Calculated properties

gaseous HfCl3(NHtBu), name: (tert-butylamido)trichlorohafnium by G0W0@ωB97X-D3(BJ)//ωB97X-D3(BJ) (remark: not checked against measurements) -> binding energy of occupied level 13 counted down from the HOMO, degenerate levels counted once 15.8 eV, binding energy of occupied level 14 counted down from the HOMO, degenerate levels counted once 15.9 eV, binding energy of occupied level 15 counted down from the HOMO, degenerate levels counted once 16.6 eV, binding energy of occupied level 16 counted down from the HOMO, degenerate levels counted once 18.9 eV, binding energy of occupied level 17 counted down from the HOMO, degenerate levels counted once 22.8 eV, binding energy of occupied level 18 counted down from the HOMO, degenerate levels counted once 24.4 eV
gaseous TaCl3(OMe), name: trichloro(methoxo)tantalum by G0W0@ωB97X-D3(BJ)//ωB97X-D3(BJ) (remark: not checked against measurements) -> binding energy of occupied level 13 counted down from the HOMO, degenerate levels counted once 16.6 eV, binding energy of occupied level 14 counted down from the HOMO, degenerate levels counted once 17.0 eV, binding energy of occupied level 15 counted down from the HOMO, degenerate levels counted once 23.2 eV, binding energy of occupied level 16 counted down from the HOMO, degenerate levels counted once 24.6 eV, binding energy of occupied level 17 counted down from the HOMO, degenerate levels counted once 31.6 eV
gaseous RuCp(dmpd), name: (cyclopentadienyl)(2,4-dimethylpentadienyl)ruthenium by G0W0@ωB97X-D3(BJ)//ωB97X-D3(BJ) (remark: not checked against measurements) -> binding energy of occupied level 13 counted down from the HOMO, degenerate levels counted once 13.2 eV, binding energy of occupied level 14 counted down from the HOMO, degenerate levels counted once 13.8 eV, binding energy of occupied level 15 counted down from the HOMO, degenerate levels counted once 14.0 eV, binding energy of occupied level 16 counted down from the HOMO, degenerate levels counted once 14.5 eV, binding energy of occupied level 17 counted down from the HOMO, degenerate levels counted once 15.1 eV, binding energy of occupied level 18 counted down from the HOMO, degenerate levels counted once 15.8 eV
gaseous WFCl4, name: tetrachlorofluorotungsten by G0W0@ωB97X-D3(BJ)//ωB97X-D3(BJ) (remark: not checked against measurements) -> binding energy of occupied level 13 counted down from the HOMO, degenerate levels counted once 16.9 eV, binding energy of occupied level 14 counted down from the HOMO, degenerate levels counted once 17.8 eV, binding energy of occupied level 15 counted down from the HOMO, degenerate levels counted once 24.9 eV, binding energy of occupied level 16 counted down from the HOMO, degenerate levels counted once 25.9 eV, binding energy of occupied level 17 counted down from the HOMO, degenerate levels counted once 37.3 eV
gaseous Se(OH)(OiPr), name: hydroxo(isopropoxo)selenium by G0W0@ωB97X-D3(BJ)//ωB97X-D3(BJ) -> binding energy of occupied level 13 counted down from the HOMO, degenerate levels counted once 19.5 eV
gaseous Se(NH2)(NEtMe), name: amido(ethylmethylamido)selenium by G0W0@ωB97X-D3(BJ)//ωB97X-D3(BJ) -> binding energy of occupied level 13 counted down from the HOMO, degenerate levels counted once 18.8 eV
gaseous In(vinyl)2, name: divinylindium by G0W0@ωB97X-D3(BJ)//ωB97X-D3(BJ) (remark: not checked against measurements) -> binding energy of occupied level 13 counted down from the HOMO, degenerate levels counted once 23.4 eV, binding energy of occupied level 14 counted down from the HOMO, degenerate levels counted once 24.0 eV, binding energy of occupied level 15 counted down from the HOMO, degenerate levels counted once 24.2 eV, binding energy of occupied level 16 counted down from the HOMO, degenerate levels counted once 24.3 eV
gaseous TaF4(OSiMe3), name: tetrafluoro(trimethylsiloxo)tantalum by G0W0@ωB97X-D3(BJ)//ωB97X-D3(BJ) (remark: not checked against measurements) -> binding energy of occupied level 13 counted down from the HOMO, degenerate levels counted once 15.7 eV, binding energy of occupied level 14 counted down from the HOMO, degenerate levels counted once 16.3 eV, binding energy of occupied level 15 counted down from the HOMO, degenerate levels counted once 16.6 eV, binding energy of occupied level 16 counted down from the HOMO, degenerate levels counted once 16.8 eV, binding energy of occupied level 17 counted down from the HOMO, degenerate levels counted once 17.2 eV, binding energy of occupied level 18 counted down from the HOMO, degenerate levels counted once 17.9 eV